First-principles data

r2SCAN+U shifted to the HSE06 gap gives Li4CrGeO6 in #5 a principal index of refraction at λ = 589 nm with vibration direction 7° from c of 1.92, a refractive index at 589 nm nearly normal to the bc plane of 2.14 and a b-axis refractive index at 589 nm of 2.16.
r2SCAN shifted to the HSE06 gap predicts that InAsO4 in #62 has a n (E ∥ a, λ = 589 nm) of 1.81, a b-axis refractive index at 589 nm of 1.85 and an index of refraction along c at a wavelength of 589 nm of 1.81.
r2SCAN+rVV10 shifted to the HSE06 gap gives NdPmBr3 in #12 a refractive index for 589 nm light polarised at an angle of 57° to the a-axis of 2.31, a principal index of refraction at λ = 589 nm with vibration direction 29° from c of 2.45 and a b-axis refractive index at 589 nm of 3.85.
r2SCAN+rVV10 shifted to the HSE06 gap predicts that KFe4HC13O13 in #9 has an index of refraction along c at a wavelength of 589 nm of 2.05, a b-axis refractive index at 589 nm of 2.11 and a n (E ∥ a, λ = 589 nm) of 2.27.